At the G0W0 from r2SCAN (with r2SCAN's spin-orbit coupling added) level, CsAlSe₂ (No. 15) shows a calculated G0W0+SOC direct band gap of 4.85 eV and a calculated offset of the smallest direct gap above the band gap in G0W0 with SOC of 0.01 eV.
According to G0W0 from r2SCAN (with r2SCAN's spin-orbit coupling added), GaVO₄ (No. 82) has a calculated G0W0+SOC direct band gap of 6.32 eV and a calculated offset of the smallest direct gap above the band gap in G0W0 with SOC of 0.25 eV.